First-principles data

Calculations on the ligand transfer F* + Sn(acac)2 → acac* + SnF(acac), which hands acac to the added Zr atom (originally bonded to 6 F) on β-ZrF4(100) with one added ZrF4 unit (cell area 1.54 nm²) with HSE06-D3(BJ)//r²SCAN+rVV10 (remark: not checked against measurements; crowded by its periodic images) yield an adsorption energy before reaction (negative if bound) of -1.93 eV.

With rev-vdW-DF2//r²SCAN+rVV10, we obtain for the reaction SnH4(g) + H* → SnH3* + H2(g) (exchange with a surface group; the two bonds swap partners) at a surface Ge atom on H-covered Ge(001)-2×1 (2.56 nm² cell) (remark: not checked against measurements) an adsorption energy before reaction (negative if bound) of -0.21 eV, a reaction energy (from the separated reactants to the separated products) of -0.69 eV, a reaction energy (from the separated reactants to the adsorbed products, before desorption) of -0.71 eV and a desorption energy of the gaseous product of 0.02 eV.

Calculations on the reaction O-H* + Ge(NMe2)4 → O-Ge(NMe2)3* + HNMe2 (first ligand exchange) on hydroxylated α-Al2O3(0001) with 15.3 bridging OH per nm² (simulation cell of area 1.37 nm²) with r²SCAN+rVV10 (remark: not checked against measurements) yield an adsorption energy before reaction (negative if bound) of -1.07 eV, a reaction energy (from the separated reactants to the separated products) of -0.68 eV, a reaction energy (from the separated reactants to the separated products, at the best site found) of -0.77 eV, a reaction energy (from the separated reactants to the adsorbed products, before desorption) of -1.19 eV and a desorption energy of the gaseous product of 0.51 eV.

With HSE06-D3(BJ)//r²SCAN+rVV10, we obtain for the etch step (*O)3SiF + HF(g) → (*O)2SiF2 + *OH (HF breaking the Si-O back bond) on α-cristobalite SiO2(101) with 4.9 NH2 per nm² (1.63 nm² cell) (remark: not checked against measurements; the surface is metastable, as it has a lower form) an adsorption energy before reaction (negative if bound) of -0.63 eV, a reaction energy (from the separated reactants to the product) of 0.22 eV and a reaction energy (from the separated reactants to the product, at the best site found) of -0.37 eV.

Calculations on the reaction Si2H6(g) → SiH3* + SiH3* (dissociative adsorption) at the two atoms of one dimer (bare As and bare As) on GaAs(001)-β2(2×4), clean (dimer of the uppermost layer, lateral cell area of 2.55 nm²) with HSE06-D3(BJ)//r²SCAN+rVV10 (remark: not checked against measurements) yield an adsorption energy before reaction (negative if bound) of -0.74 eV and a reaction energy (from the separated reactants to the product) of 0.65 eV.

With HSE06-D3(BJ)//r²SCAN+rVV10 with a CCSD(T) cluster correction, we obtain for the reaction SiH3(g) + H* → SiH4(g) (abstraction by a radical) at a surface Si atom that is rebonded to a step on stepped Si(001)-2x1:H surface, SB steps, rebonded edge structure (surface supercell of 4.73 nm²) (remark: not checked against measurements; the surface has already gained unpaired spins) an adsorption energy before reaction (negative if bound) of -0.60 eV.

Calculations on the etch step (*N)2(*NH)SiF + HF(g) → (*N)2SiF2···*NH2 (HF adding across the Si-N back bond (to *NH); biaxially strained by -2%) on β-Si3N4(0001) with 6.0 × 10¹⁴ NH2/cm² and 6.0 × 10¹⁴ NH/cm² (in-plane cell area of 1.44 nm²) with HSE06-D3(BJ)//r²SCAN+rVV10 (remark: not checked against measurements) yield an adsorption energy before reaction (negative if bound) of -0.71 eV.

Calculations on the etch step (*Ge)(*Si)GeCl2 + HCl(g) → (*Ge)GeCl3 + *SiH (HCl breaking the Ge-Si back bond; once the site has reacted with 1 HCl) on Si0.5Ge0.5(100)-(2×1), with one Cl on each dimer atom (at the Ge that starts bonded to Cl at 2.17, Cl at 2.18, Si at 2.41 and Ge at 2.45 Å, whose 2.41 Å bond breaks, 1.22 nm² cell) with r²SCAN+rVV10 (remark: not checked against measurements; includes the strain of a crowded layer; one random arrangement of the alloy) yield an adsorption energy before reaction (negative if bound) of -0.21 eV and a reaction energy (from the separated reactants to the product) of -0.42 eV.